| crystal | system | functional | remark | result |
|---|---|---|---|---|
| amorphous mixed oxide of indium, gallium and zinc in the atomic proportions 2:2:1 | O atom (bonded to 1 In, 1 Ga and 1 Zn at 1.86 to 2.19 Å), defect-free, quenched sample 8 | r2SCAN | such values missed their lab check; a learned potential made the glass | C_Q(¹⁷O) 5.93 MHz; quadrupole asymmetry parameter η 0.44 |
| low-density a-InGaZnO4 (ρ = 4.75 g/cm³) | O atom (of a hydroxyl; neighbours In at 2.24 Å (which has 6 O), In at 2.25 Å (6 O), In at 2.25 Å (5 O); H at 0.977 Å; 0.98 Å from the defect) at interstitial H (charge +1; as a hydroxyl; nearest metals In at 2.8 Å, In at 2.8 Å, Ga at 2.8 Å, In at 2.9 Å and Ga at 2.9 Å) | r2SCAN | such values missed their lab check; a learned potential made the glass | C_Q(¹⁷O) -5.43 MHz; quadrupole asymmetry parameter η 0.37 |
| amorphous In2O3 | O atom (bonded to 4 In; 2.71 Å from the defect) at an O vacancy (charge 0; the missing O was bonded to 4 In; nearest metals In at 1.6 Å, In at 1.8 Å, In at 2.4 Å, In at 2.5 Å and In at 3.7 Å) | HSE06 on r²SCAN geometries | such values missed their lab check; a learned potential made the glass | C_Q(¹⁷O) 3.23 MHz |
| amorphous In-Ga-Zn oxide (In:Ga:Zn = 1:2:1) | O atom (bonded to 2 In, 1 Ga and 1 Zn; 2.55 Å from the defect) at an O vacancy holding one H (charge +1; as H on metal; the missing O was bonded to 3 In and 1 Ga; nearest metals In at 1.9 Å, In at 2.5 Å, In at 2.6 Å, Ga at 2.7 Å and Zn at 3.0 Å) | LAK on r²SCAN geometries | such values missed their lab check; a learned potential made the glass; includes a lasting rearrangement of the glass | C_Q(¹⁷O) -2.07 MHz |
| amorphous Ga-Zn oxide (Ga:Zn = 2:1) | O atom (bonded to 1 Ga and 2 Zn at 1.83 to 1.95 Å), defect-free, quenched sample 2 | LAK on r²SCAN geometries | such values missed their lab check; a learned potential made the glass | C_Q(¹⁷O) 5.37 MHz |
| amorphous mixed oxide of indium, gallium and zinc in the atomic proportions 2:3:1 | O atom (bonded to 1 In and 2 Ga; 2.84 Å from the defect) at an O vacancy holding two H (charge +2; as one H on metal and a hydroxyl; the missing O was bonded to 2 In, 1 Ga and 1 Zn; nearest metals Ga at 1.8 Å, In at 2.2 Å, Zn at 2.5 Å, In at 2.5 Å and In at 3.6 Å) | r2SCAN | such values missed their lab check; a learned potential made the glass | C_Q(¹⁷O) 5.62 MHz; quadrupole asymmetry parameter η 0.35 |
| amorphous In-Ga oxide (In:Ga = 1:1) | O atom (bonded to 1 In and 3 Ga at 1.88 to 2.33 Å), defect-free, quenched sample 4 | HSE06 on r²SCAN geometries | such values missed their lab check; a learned potential made the glass; the sign means little, as η is near 1 | C_Q(¹⁷O) 3.28 MHz |
| amorphous mixed oxide of indium, gallium and zinc in the atomic proportions 1:3:6 | O atom (bonded to 1 Ga and 3 Zn; 3.98 Å from the defect) at interstitial H (charge -1; as a hydroxyl; nearest metals Ga at 2.4 Å, Zn at 2.6 Å, In at 2.7 Å, In at 2.7 Å and Zn at 3.0 Å) | HSE06 on r²SCAN geometries | such values missed their lab check; a learned potential made the glass; metals trap two of the electrons, and in HSE06 such forms are almost never as stable as charge +1 | C_Q(¹⁷O) -2.34 MHz |
| amorphous mixed oxide of indium, gallium and zinc in the atomic proportions 1:1:4 | O atom (bonded to 2 In and 2 Zn; 3.26 Å from the defect) at an O vacancy holding one H (charge +1; as H on metal; the missing O was bonded to 1 In and 3 Zn; nearest metals Zn at 1.7 Å, Zn at 1.9 Å, In at 2.2 Å, Zn at 2.5 Å and Ga at 3.6 Å) | r2SCAN | such values missed their lab check; a learned potential made the glass; the sign means little, as η is near 1 | C_Q(¹⁷O) -1.82 MHz; quadrupole asymmetry parameter η 0.97 |
| amorphous In-Zn oxide (In:Zn = 2:1) | O atom (bonded to 3 In at 2.05 to 2.26 Å), defect-free, quenched sample 2 | LAK on r²SCAN geometries | such values missed their lab check; a learned potential made the glass | C_Q(¹⁷O) 4.38 MHz |
| amorphous In-Ga-Zn oxide (In:Ga:Zn = 10:1:1) | O atom (bonded to 3 In and 1 Ga; to 2 In and 1 Ga without the defect; 2.83 Å from the defect) at an O vacancy holding one H (charge -1; as H on metal; the missing O was bonded to 2 In and 1 Ga; nearest metals Ga at 2.0 Å, In at 2.7 Å, In at 3.0 Å, In at 3.1 Å and In at 3.4 Å) | r2SCAN | such values missed their lab check; a learned potential made the glass; it may ionize in a larger cell; metals trap two of the electrons, and in HSE06 such forms are almost never as stable as charge +1; includes a lasting rearrangement of the glass | C_Q(¹⁷O) 2.35 MHz; quadrupole asymmetry parameter η 0.70 |
| amorphous mixed oxide of indium, gallium and zinc in the atomic proportions 1:3:2 | O atom (of a hydroxyl; neighbours Ga at 1.86 Å (which has 4 O), Ga at 1.87 Å (4 O); H at 1.046 Å; 1.05 Å from the defect) at interstitial H (charge -1; as a hydroxyl; nearest metals Ga at 2.4 Å, Ga at 2.4 Å, In at 2.6 Å, In at 2.6 Å and Ga at 3.0 Å) | LAK on r²SCAN geometries | such values missed their lab check; a learned potential made the glass; it may ionize in a larger cell; metals trap two of the electrons, and in HSE06 such forms are almost never as stable as charge +1 | C_Q(¹⁷O) 5.30 MHz; quadrupole asymmetry parameter η 0.21 |